DFT results

## NbMo2N3 (P-6m2), -0.5% biaxial strain in the (10-10) plane
GGA-PBEsol results
density of states within about 0.4 eV of the Fermi level: 0.421 states/eV per atom
energy relative to the unstrained cell: 1.162 meV/atom
mean in-plane stress, positive in tension: -3.543 GPa

## trigonal barium titanium trisulfide (BaTiS₃) (P3m1)
optB88-vdW results
mean electron mass: 0.96 m_e

## monoclinic Sc₂BiFeO₆ (Cm), -2% isotropic strain within the (001) plane
GGA-PBEsol results
lattice constant a: 8.241 Å
lattice constant b: 5.881 Å
lattice constant c: 6.829 Å
density: 4.523 g/cm³
mean distance to the nearest neighbour: 1.927 Å
shortest distance from Sc to its first shell of neighbours: 1.939 Å

## AgTa₂S₄, two-dimensional crystal
PBE+SOC results
density of states within about 0.2 eV of the Fermi level: 0.343 states/eV per atom